Computed values

## molybdenum mononitride (space group #62), point defect B_i, another low-energy configuration, B with 3 neighboring N, 1.65 Å from the closest N site of the perfect crystal
DFT-r2SCAN results
remark: rough, from a coarse k-mesh
relaxation volume: 6.6 Å³

## an O vacancy near the interface of SiO2 on GaN(1-100), 1.5 Å into the amorphous SiO2 from interface 1, at a site bonded to 2 Si
DFT-r2SCAN results
remark: one site in one model; the defect moves or rebonds away from this site; the same calculation in HSE06 missed its lab check
ε(+2/0) − E_VBM, GaN: 2.04 eV